{"compound": "Sm2Mn2O7", "space_group": "Fd-3m", "method": "a search for hops corrected in HSE06 (with a learned potential, which alone relaxed some or all structures)", "remark": "here with no correction for the supercell's size", "O vacancy migration barrier for 3D diffusion (HSE06) [eV]": 0.85}
{"compound": "Ba2HfTiO6", "space_group": "Fm-3m", "system": "ion: O, by: vacancy, directions: 3", "method": "a search for hops corrected in HSE06 (with a learned potential, which alone relaxed some or all structures)", "remark": "here with no correction for the supercell's size", "O vacancy migration barrier for 3D diffusion (HSE06) [eV]": 0.76}